First-principles data

Compound; Symmetry; Case; Theory; Remark; Result
PbZrNAs; P3m1; -; r²SCAN; -; "N(E) within ~0.2 eV of E_F 0.389 states/eV per atom; average electron speed at the Fermi level 7.338 10⁵ m/s"
HfNiGe; F-43m; -; GGA-PBE; -; elastic stiffness constant C44 85.21 GPa
CaMgAsI; Pmm2; -; PET-OMat-S (machine-learned potential); -; "Hill shear modulus 4.98 GPa; Hill-averaged Young's modulus 13.93 GPa; Poisson's ratio ν_H in the Hill approximation 0.398; longitudinal sound speed in the polycrystalline material 3.156 km s⁻¹; aggregate shear-wave velocity V_S 1.298 km s⁻¹; elastic Debye temperature θ_D 130.8 K"
PdNi2; Immm; -0.75% uniaxial strain along [001]; GGA-PBE; -; atomic volume 12.5 Å^3/atom
SnSi3; P3m1; -; GFN1-xTB (tight binding); -; atomic volume 24.1 Å^3/atom
MoN; P6_3/mmc; -; PET-OMAD-S (machine-learned potential); without LO-TO splitting; highest optical phonon frequency at Γ 618 cm-1
Li4Mn3NiO8; R-3m; -; WC; "not the ground state; doubtful"; "N(E) within ~0.4 eV of E_F 0.521 states/eV per atom; spin polarisation near the Fermi level -39.83 %"
Sn3C3Si2; P3m1; -; LDA; -; N(E) within ~0.2 eV of E_F 0.185 states/eV per atom